DFT results

rocksalt MgO, C at the O position, C3v-symmetric defect, net charge +4 by HSE06 at r²SCAN's lattice → interatomic distance d_C–O from the defect C, averaged over 3 adjacent O atoms 1.450 Å